the HF/H3PO4-driven aqueous cleavage of the Si-O bond in the SiO_xN_y model cluster Si(NH2)(OH)2-OSiH3 (reactants plus 3 explicit H2O, preformed etchant complex conc. 1 M, associative mechanism) was studied in ωB97M-V/SMD//B3LYP-D4 (remark: this method missed its lab check; the change with temperature is unreliable; probably overstates the barrier, as another protonated group would leave first), where its activation free energy at 80 °C (largest rise from the reactants or any earlier minimum, on or off the pathway) equals 59.3 kJ mol⁻¹, its base-10 logarithm of the per-bond Eyring rate in s⁻¹ at 80 °C and a pre-associated etchant concentration of 1 mol L⁻¹ equals 4.1, its activation free energy at 160 °C (largest rise from the reactants or any earlier minimum, on or off the pathway) equals 59.5 kJ mol⁻¹ and its base-10 logarithm of the per-bond Eyring rate in s⁻¹ at 160 °C and a pre-associated etchant concentration of 1 mol L⁻¹ equals 5.8.

Within ωB97M-V/SMD//B3LYP-D4, Sc–O bond cleavage in Sc(OH)2(H2O)-OSc(OH)2(H2O) (a cluster model of Sc2O3) by H2O2 in aqueous solution with the reagent's O–O bond left intact (3 additional explicit waters, etchant concentration 1 mol/L, via initial coordination of the entering group to the metal) (remark: this method missed its lab check; the change with temperature is unreliable; the metal has fewer neighbors than in many solids, so may react far more easily than its film; the metal may hold too few waters; ωB97M-V's barriers on metals are below measured ones; forms with a further bridge, which can be much lower, were left out) is found to have an activation free energy at 80 °C (largest rise from the reactants or any earlier minimum, on or off the pathway) of 51.0 kJ mol⁻¹.